La2Fe2In [Immm] was studied in DFT (r2SCAN), where its volume equals 24.2 Å³/atom.